DFT results

Formula & Symmetry & Functional & Computed smallest direct gap [eV] \\
\hline
BaZnF₄ & R3̄m & DFT (PBEsol) & 4.404 \\